DFT results

Calculations on HfPd7Ga2 (I4/mmm, tetragonal) with r²SCAN yield a 400–700 nm absorption cross section per volume of a sphere in water in the small-particle limit of 13 μm²/μm³ and a 700–1350 nm absorption cross section per volume of a sphere in water in the small-particle limit of 3.3 μm²/μm³.